DFT results

| Formula | System | Functional | Remark | Result |
|---|---|---|---|---|
| Rh_2/α-cristobalite SiO2(101) with 4.9 single Si–OH groups per nm² | lowest flat-lying form | r2SCAN+rVV10 | - | minimum Rh-Rh interatomic distance in the cluster 2.34 Å; shortest adsorbate–H(surface) distance 2.07 Å; qB(cluster) 0.06 e; net Hirshfeld spin moment of the cluster 1.9 μ_B; binding energy of the cluster to the surface, relative to the free cluster in the same frozen geometry (positive if bound) 1.49 eV |
| amorphous InGaZnO4 generated with a cooling rate of 270 K/ps | In atom (bonded to 6 O; 3.85 Å from the defect) at interstitial H (charge +1; as a hydroxyl; nearest metals Zn at 2.6 Å, Ga at 2.7 Å, In at 2.7 Å, Zn at 2.7 Å and Zn at 2.8 Å) | DFT (r2SCAN) | such values missed their lab check, which had only other elements; a learned potential made the glass; the sign means little, as η is near 1 | C_Q(¹¹⁵In) 148 MHz; quadrupolar asymmetry parameter ηQ 0.98 |